DFT results

## otherwise H-saturated Si(110), reaction BCl3(g) → BCl2* + Cl* (dissociative adsorption) at two bonded surface atoms (bare Si and bare Si), lateral cell area of 1.25 nm²
r2SCAN+rVV10 results
length of the new B-Si bond in the product: 2.04 Å
length of the new Cl-Si bond in the product: 2.09 Å